orthorhombic potassium iron trifluoride [Ibam, no. 72]
functional: r2SCAN+U
net moment: 0.00 μB/atom

hexagonal Pa5Sb4 [P63/mcm, no. 193]
functional: r2SCAN+rVV10
remark: the magnetic order is undecided
net moment: 0.00 μB/atom

rock-salt gallium(III) nitride [Fm-3m, no. 225]
functional: r2SCAN+rVV10
net moment: 0.00 μB/atom

rhombohedral SrLi4As2 [R-3m, no. 166]
functional: r2SCAN meta-GGA
net moment: 0.00 μB/atom

monoclinic stannous oxide [P21/c, no. 14]
functional: r2SCAN+rVV10
net moment: 0.00 μB/atom

tetragonal ZnNi5Se [P4/mmm, no. 123]
functional: r2SCAN meta-GGA
net moment: 0.00 μB/atom

hexagonal Pd3Ba4Si5 [P-6m2, no. 187]
functional: r2SCAN meta-GGA
net moment: 0.00 μB/atom

Nb3Re [Fm-3m]
functional: DFT (PBEsol)
net moment: 0.00 μB/atom

RaPdPtO4 [Pnma]
functional: r2SCAN meta-GGA
net moment: 0.00 μB/atom

tetragonal Pt2CaLi2 [I4/mmm, no. 139]
functional: r2SCAN meta-GGA
net moment: 0.00 μB/atom

orthorhombic indium monoiodide [Cmcm, no. 63]
functional: rev-vdW-DF2
net moment: 0.00 μB/atom

rhombohedral AlZnAgO3 [R3m, no. 160]
functional: r2SCAN meta-GGA
net moment: 0.00 μB/atom

tetragonal TaHgAgSe4 [I-4, no. 82]
functional: HSE06 hybrid DFT
net moment: 0.00 μB/atom

tetragonal ZnCuSmGe2 [P4/nmm, no. 129]
functional: r2SCAN meta-GGA
remark: 4f moments left out
net moment: 0.00 μB/atom

cubic PdCaSr3 [Pm-3m, no. 221]
functional: r2SCAN meta-GGA
net moment: 0.00 μB/atom

cubic ZnLiSi [F-43m, no. 216]
functional: DFT (PBEsol)
net moment: 0.00 μB/atom

orthorhombic YTeCl [Pmmn, no. 59]
functional: r2SCAN+rVV10
net moment: 0.00 μB/atom

tetragonal ScS2CN [P4/nmm, no. 129]
functional: r2SCAN+rVV10
net moment: 0.00 μB/atom

orthorhombic CrNbP [Pnma, no. 62]
functional: r2SCAN meta-GGA
net moment: 0.62 μB/atom

trigonal Pt3TiSc2 [P-3m1, no. 164]
functional: DFT (PBEsol)
net moment: 0.00 μB/atom

hexagonal BiCa [P63/mmc, no. 194]
functional: DFT (PBEsol)
net moment: 0.00 μB/atom

NOF3 [R3m]
functional: r2SCAN+D4
net moment: 0.00 μB/atom

orthorhombic Pt3La2Ge5 [Ibam, no. 72]
functional: r2SCAN meta-GGA
net moment: 0.00 μB/atom

monoclinic KSb [P21/c, no. 14]
functional: r2SCAN+rVV10
net moment: 0.00 μB/atom